First-principles data

Q: What does ωB97M-V//r2SCAN+rVV10 give for the reaction Hf(NMe2)2* + 2 F* → Hf vacancy + HfF2(NMe2)2(g) at a top Hf atom (originally bonded to 6 F) on HfF4(100) facet (1.52 nm² surface cell) (remark: not checked against measurements; a state may be metastable)?
A: The etch product desorption energy is 4.32 eV.

Task: estimate the B2GP-PLYP-D3(BJ)//ωB97X-D3(BJ) result for gaseous SnF4(OMe2) (name: (dimethyl ether)tetrafluorotin) (remark: not checked against measurements).
Answer: vertical ionization energy 12.15 eV, adiabatic ionization energy (AIE) with the cation as a loose complex of fragments 10.49 eV, vertical electron affinity EA_v 0.42 eV, AEA to a weakly bound anionic complex of fragments 1.78 eV and vertical electron detachment energy of the weakly bound anionic fragment complex 4.24 eV